Calculated properties

crystal & symmetry & case & theory & remark & result & experiment \\
\hline
Pt2SSe3 & - & neutral Se vacancy (site 2 of 6) in a sheet, 36-atom cell, from the pure elements & TM & doubtful: it includes the strain energy of another functional's geometry & defect formation enthalpy ΔHf 2.02 eV & - \\
Cs3BAs2 & C2/c & - & r2SCAN+SOC & doubtful: it includes the strain energy of another functional's geometry & E_f -0.55 eV atom⁻¹ & - \\
LaHg2 & - & (11-20) film, about 8 Å thick, with Cu for the outermost Hg & DFT (PBEsol) & - & mean nearest-neighbour distance 2.729 Å; thickness between the outermost atoms 4.445 Å; minimum distance d_min from a substitution site to any atom in the rest of the slab 2.659 Å & - \\
Mg2AuIn & P4/mmm & Pb atom occupying an In lattice site, 1/8 substitution & HSE06 hybrid DFT & doubtful: it includes the strain energy of another functional's geometry & energy of substitution 0.19 eV & - \\
D022 niobium trialuminide & - & neutral Nb vacancy, 36-atom simulation cell, Nb-rich chemical potentials & HSE06 hybrid DFT & doubtful: it includes the strain energy of another functional's geometry & defect formation enthalpy ΔHf 3.10 eV & - \\
chalcopyrite cadmium silicon arsenide & - & - & r2SCAN meta-GGA & doubtful & ⟨ε∞⟩ 11.41; long-wavelength index of refraction (isotropic average) 3.379 & electronic permittivity 11.6 (in the basal plane) \\
MgRuRhSi & F-43m & (110) face, 6.3 Å slab & DFT-LDA & doubtful: it includes the strain energy of another functional's geometry & surface energy σ 2.10 J/m2 & - \\
Zr3TiS8 & - & neutral S vacancy (next to 1 Ti and 2 Zr) in a sheet, 36-site supercell & HISS & doubtful & ionization energy 7.17 eV & - \\